DFT results

We ran r2SCAN on an isolated He solute atom in YMoN<sub>2</sub> (Pnma, No. 62) and found that its heat of solution of He on N's site is 2.80 eV, its heat of solution of He on N's site at saturation is 2.80 eV and its change of volume by one atom of He on N's site is 2.7 Å³.
We ran r2SCAN on an isolated He solute atom in eta-Ta<sub>2</sub>N<sub>3</sub> (Pnma, No. 62) and found that its heat of solution of He on N's site is 2.03 eV, its heat of solution of He on N's site at saturation is 2.03 eV and its change of volume by one atom of He on N's site is 4.8 Å³.